First-principles data

| formula | symmetry | system | theory | result |
|---|---|---|---|---|
| In3Al2N3As2 | Cm | neutral vacant N site (VN) (site 2 of 3), 30-atom cell, chemical potentials of the pure elements | PET-OMat-S (machine-learned potential) | formation energy 1.65 eV |
| nickel nitride Ni8N | Fm-3m | substitutional Fe impurity at the Ni site (FeNi) (13-fold site), site fraction 1/32 | DFT-r2SCAN | density of states within about 0.4 eV of the Fermi level 1.127 states/eV per atom; spin polarisation near the Fermi level -53.78 %; net spin moment of the cell 16.85 μB; largest spin moment on one atom 2.866 μB |